Calculated properties

Crystal; Symmetry; Case; Method; Remark; Electron effective mass [m₀]; experiment
NbVO5; Cm, no. 8; -0.8% biaxial strain in the (001) plane; PBEsol; -; 1.30; -
cubic perovskite calcium hafnate; Pm-3m, no. 221; -; r²SCAN; -; 0.52; -
W3MoSe6Te2; P3m1, no. 156; +1.5% biaxial strain in the (0001) plane, other dimensions held; GLLB-SC; -; 0.67; -
CdZnTe2; R3m; -2% biaxial strain in the (0001) plane; GLLB-SC; -; 0.08; -
Pb3ZrHf2O9; P4mm, no. 99; -; optB88-vdW; -; 0.33; -
InGa2P3; P3m1; +1.5% biaxial strain in the (0001) plane; PBEsol+D3(BJ); -; 0.09; -
4H-zinc sulfide; -; +1.6% biaxial strain in the (10-10) plane, other dimensions held; PBE+D4; -; 0.17; unstrained ZnS (phase not stated): electron mass = 0.28 m_e (300 K)
Ga3AlO6; Cm, no. 8; -; PBEsol; -; 0.25; -
SiO2; P6222; +0.75% uniaxial strain along [1-100]; r²SCAN; -; 0.52; SiO2 (amorphous): electron mass = 0.5 m_e (film, tunnelling effective mass, thermally grown thin oxide, Fowler-Nordheim tunnelling)
Y3NbO7; Cmmm, no. 65; at 20 GPa; r²SCAN; doubtful; 0.93; -
MgZnO2; P-4m2, no. 115; +2.4% biaxial strain in the (001) plane; optB88-vdW; -; 0.26; -
Na3TaNb2O9; Cmmm, no. 65; -; LDA; doubtful; 0.38; -
Sn2ZrTiO6; Amm2, no. 38; -; PBE; doubtful; 1.06; -
GeSi3O8; C2, no. 5; +2% biaxial strain in the (001) plane; PBEsol; -; 0.62; -
Mo2S3Se; -; two-dimensional structure, -0.75% uniaxial strain along a shortest lattice vector; PBE; -; 0.51; -
SnGe4STe4; R3m, no. 160; -; rev-vdW-DF2; -; 0.28; -
Al3PN2; Cmc21; -4.5% uniaxial strain along [001]; LDA; -; 0.36; -
TiSiO4 (titanium orthosilicate); P-3m1, no. 164; at 6 GPa; r²SCAN; -; 1.27; -
H2Mg2SiO5; Imm2, no. 44; +2% biaxial strain in the (001) plane, other dimensions held; PBEsol; -; 0.46; -
ScBi2AlO6; R3, no. 146; +3% biaxial strain in the (0001) plane; SCAN; -; 0.53; -
Hg2Ge2N3Cl3; R3, no. 146; -; r2SCAN+D3(BJ); -; 0.14; -
Bi2FeAlO6; R-3; -; LDA+U; -; 0.70; -
InSc3Al2N6; P3m1, no. 156; -; BLYP; -; 0.37; -
HfSiC2; R3m; -; LDA (VWN); doubtful; 0.56; -
Hf2SnS3Se3; -; two-dimensional structure, +1.5% biaxial strain in its plane; PBEsol; -; 0.39; -
Zn4HgTe5; Imm2, no. 44; -; PBE; -; 0.05; -
Zr3Ge3N8; C2, no. 5; +1% biaxial strain in the (100) plane; r²SCAN; -; 0.68; -
WO3; P4/nmm; -3% biaxial strain in the (001) plane; r²SCAN; doubtful; 0.28; unstrained WO3 (P21/c): electron mass = 0.9 m_e (298 K, approximate value)
GaSBr; -; two-dimensional structure; PBE; -; 0.74; -
MgMnS2; P-4m2; -; PBE; -; 1.64; -
Sc2InAlO6; P-6m2; -; r²SCAN; -; 0.60; -
KCrAs2S7; C2, no. 5; +2.4% biaxial strain in the (001) plane, other dimensions held; PBEsol; -; 0.36; -